## slab model of the orthorhombic Pca21 ZrO$_2$ (001) surface (free-standing, 6 cation layers), 1 by 2 cell, polar axis c, positive face gains 3 F⁻ and negative face has as many O swapped out for F per 53 Å² cell
one-shot HSE06 on r2SCAN+rVV10 orbitals and geometries results
remark: not checked against measurements; the k-mesh can miss a band edge
E$_{vac}$ − E$_{CBM}$(bulk) at the positive polar face: 2.66 eV
χ (bulk CBM, P⁻ surface): 2.96 eV

## free-standing (100) slab of antipolar orthorhombic (Pbca) Hf$_{0.5}$Zr$_{0.5}$O$_2$ with 6 cation layers, indexed on a 10.0 × 5.2 × 5.1 Å cell, Hf and Zr in alternate planes, in-plane lattice relaxed, with areas as cut, bare
r2SCAN+rVV10 results
remark: not checked against measurements; the k-mesh can miss a band edge
bulk-referenced electron affinity (average of the two surfaces): 3.46 eV

## 6-cation-layer α-Ga$_2$O$_3$(0001) slab (corundum, R-3c) in vacuum, indices based on a 5.0 × 5.0 × 13.4 Å unit cell, bare surfaces
r2SCAN+rVV10 results
remark: not checked against measurements; the k-mesh can miss a band edge
bulk-referenced electron affinity (average of the two surfaces): 3.73 eV

## slab model of the orthorhombic Pca21 HfO$_2$ (101) surface (free-standing, 8 cation layers), P along [001], double-sided H$_2$O adsorption (4 per face) with 1 H⁺ removed at P+ and re-adsorbed at P−, all per 36 Å² cell
r2SCAN+rVV10 results
remark: not checked against measurements; some molecules are loosely bound and turn easily; sensitive to the arrangement of H; the k-mesh can miss a band edge
E$_{vac}$ − E$_{CBM}$(bulk) at the positive polar face: 1.60 eV
χ (bulk CBM, P⁻ surface): 0.00 eV

## a free-standing (010) film of 5 cation layers cut from brookite (Pbca) TiO2, indexed on a 9.2 × 5.4 × 5.1 Å cell, bare
r2SCAN+rVV10 results
remark: not checked against measurements; the k-mesh can miss a band edge
bulk-referenced electron affinity (average of the two surfaces): 4.71 eV

## isolated SnO$_2$(110) slab of 4 cation planes built from the α-PbO$_2$-like Pbcn phase, indices based on a 4.7 × 5.7 × 5.2 Å unit cell, bare surfaces
one-shot HSE06 on r2SCAN+rVV10 orbitals and geometries results
remark: not checked against measurements; a one-shot gap may be too wide; the k-mesh can miss a band edge
bulk-referenced electron affinity (average of the two surfaces): 5.57 eV

## 4-cation-layer rutile (P42/mnm) GeO$_2$(101) slab in vacuum, zero adsorbate coverage
one-shot HSE06 on r2SCAN+rVV10 orbitals and geometries results
remark: not checked against measurements; the k-mesh can miss a band edge
bulk-referenced electron affinity (average of the two surfaces): 4.97 eV

## 6-cation-layer α-Al$_2$O$_3$(11-20) slab (corundum, R-3c) in vacuum, Miller indices referred to a 4.8 × 4.8 × 13.0 Å cell, under -2% biaxial strain, clean surfaces
one-shot HSE06 on r2SCAN+rVV10 orbitals and geometries results
remark: not checked against measurements; the k-mesh can miss a band edge
bulk-referenced electron affinity (average of the two surfaces): 1.08 eV